According to mBEEF, Mg$_4$Au$_2$Zn (R$\bar{3}$m, rhombohedral) has a density of states within about 0.4 eV of the Fermi level of 0.274 states/eV per atom. At the r2SCAN+SOC level, Re substituting for Al (site 3 of 3) in WAl5 (P6322) (1 in 30) shows a density of states within about 0.4 eV of the Fermi level of 0.263 states/eV per atom. According to HSE06, PdW$_{15}$ (R$\bar{3}$m, rhombohedral) (near pair) has a density of states within about 0.4 eV of the Fermi level of 0.385 states/eV per atom. At the WC level, ordered Ta$_{0.75}$Nb$_{0.25}$Co$_2$Ga (Pm$\bar{3}$m, cubic) shows a density of states within about 0.4 eV of the Fermi level of 0.505 states/eV per atom, a spin polarisation near the Fermi level of 2.53 %, a largest spin moment on one atom of 0.964 μB, a magnetocrystalline anisotropy (positive for an easy axis) of 0.000 meV/atom, a magnetocrystalline anisotropy per volume (positive for an easy axis) of 0.000 MJ/m³ and an orbital moment of the most magnetic element of 0.053 μB.